DFT results

We ran rev-vdW-DF2 on a SiC(CH3)(NCH3)2 surface species on NiSi(010) with Ni and Si in the outermost layer (axis lengths b < a < c) (remark: the surface itself rearranges; a pose that displaces a surface atom is lower) and found that its Bader charge on the adsorbate (net) is -1.07 e, its adsorbate-induced work function change, one adsorbate per 1.16 nm² is -0.95 eV and its highest adsorbate normal-mode frequency (harmonic approximation) is 3018 cm⁻¹.
When the aqueous-phase reaction Si(CF3)(OH)2-OSiH3 + HF breaking the Si-O bond (cluster model of a low-k film or silane monolayer) (with 3 extra explicit water molecules and 1 M etchant, via an associative route) is calculated with PBE0-D3(BJ)/SMD//B3LYP-D4 (remark: this method missed its lab check), the free energy of the pre-reaction complex with respect to the isolated reactants at 25 °C is 10.0 kJ/mol, the first transition-state Gibbs energy referenced to infinitely separated reactants (silicon–fluorine bond formation and 2 hydrogen transfers, 25 °C) is 32.4 kJ/mol, the ΔG of the first intermediate (adduct) vs. separated reactants at 25 °C is 14.1 kJ/mol, the second-intermediate free energy referenced to the free reactants (adduct, 25 °C) is 32.1 kJ/mol and the ΔG(separated reactants → product complex) at 25 °C is 16.1 kJ/mol.
When a surface Al atom (bonded to 3 N, and to C of the adsorbate; 1.9 Å below the adsorbate-free surface's top heavy atom) beside intact adsorbed SiMe3(NMe2) on AlN(0001), with three F for every four top Al atoms (coverage 1.00 per nm²) is calculated with r²SCAN on r²SCAN+rVV10 geometries (remark: the slab has an unscreened polarization field; a bond of the surface opens), the ground-state Bader charge of Al is 2.40 e and the Bader charge of Al with the core hole (hole charge included) is 2.61 e.
When the ligand transfer O* + WOF4 → O-WOF3* + F*, which hands F to a top Mo atom (originally bonded to 6 O) on bare alpha-MoO3(010) (surface unit cell of 1.29 nm²) is calculated with RPBE//r²SCAN+rVV10 (remark: not checked against measurements; a higher saddle may lie on the way; a lower path may exist; the slab may be too thin), the forward activation barrier starting from the adsorbed reactant is 1.53 eV, the ETS relative to the separated reactants is 1.75 eV, the Ea,rev is 0.12 eV and the overall activation energy, taken as the largest climb from any state to a later one is 1.75 eV.
We ran PBEsol on HSE06 geometries on the Sc_{Si}-Vac_{C} complex in 4H-SiC (4H polytype, charge 0, spin 1/2, on the hexagonal site of C and the quasi-cubic site of Si, about Cs symmetry, nucleus: Si with 4 C at 1.88 to 1.89 Å, 6.28 Å from the atom with the most spin, mean of 2 alike) and found that its Voronoi atomic spin population ρ is 0.010 electrons.
We ran r²SCAN+rVV10 on polar orthorhombic (Pca21) Hf0.5Zr0.5O2 with Lu on 6.25% of the cation sites and compensating vacancies on 1.56% of the O sites ((001) film at -2% biaxial strain, one quasi-random Hf15Zr15Lu2O63 cell, uniform polarization reversal through the tetragonal structure) and found that its mean anion–cation relative displacement is 0.563 Å and its mean effective charge of an anion over its switching displacement is -2.03 e.
We ran rev-vdW-DF2 on a single S dopant replacing a host atom 4.5 Å under the Ti(0001) surface (remark: this method missed its lab check on pure metals; magnetic, but relaxed without spin) and found that its substitution energy of S for Ti (S referenced to gas-phase H2S minus H2, Ti to solid Ti) is -1.59 eV.
We ran PBEsol ΔSCF on r²SCAN geometries on the Hf_{Zr}-Y_{Zr} complex in monoclinic ZrO2 in P21/c, #14 (charge -1, atom: Y with 7 O at 2.17 to 2.35 Å, part of the defect) (remark: such values missed their lab check, which had only other elements) and found that its Y 3d core-level shift with respect to Y_Zr in the -1 charge state is 0.02 eV.
When Zn on Ga's site next to a vacancy of Ga in wurtzite GaN in P63mc (net spin 3 μB at charge -1 and 2 μB at charge -2) is calculated with HSE06 (remark: the spin is unsure; the pair isn't bound at some charges; such energies were too low in their lab check), the vertical emission energy for radiative electron capture at charge state -1 is 0.99 eV, the vertical photoionisation energy for electron release from charge state -2 is 2.01 eV, the vertical optical emission energy, defect to valence band, charge -2 before capture is 1.20 eV and the vertical absorption energy for exciting a valence band electron to the defect at charge -1 is 2.22 eV.
When aluminum and hydrogen co-doped monoclinic Hf0.5Zr0.5O2 (P21/c) with cation-site and anion-site dopant fractions of 6.25% and 3.12% respectively (σ = 0, single SQS configuration, Hf15Zr15Al2O62H2) is calculated with HSE06 on r²SCAN+rVV10 geometries (remark: not checked against measurements), the computed band-gap energy (counting any defect levels) is 5.10 eV.
We ran rev-vdW-DF2 on Al(N(CH3)2)(dmap) adsorbed on Al/Cu-terminated η2-CuAl(001) (axes b < c < a) (dmap: 1-dimethylamino-2-propoxide) and found that its maximum Al-N bond length within the adsorbate is 2.15 Å and its maximum C-N bond length within the adsorbate is 1.49 Å.
We ran r²SCAN+rVV10 on the etch step (*O)3Si(OH) + HF(g) → (*O)3SiF + H2O(g) (HF replacing OH) on SiO2 (amorphous, free surface OH: 1.4 nm⁻²) (reaction site: Si, initial bonds to O: 1.62, 1.64, 1.64 and 1.66 Å, bond broken: 1.62 Å, cell area: 1.45 nm²) (remark: this method missed its lab check on barriers; one patch of a glass that a learned potential made; one site of one small amorphous model; other bonds change too; the surface is metastable, as it has a lower form) and found that its E(TS) − E(adsorbed reactants) is 1.20 eV.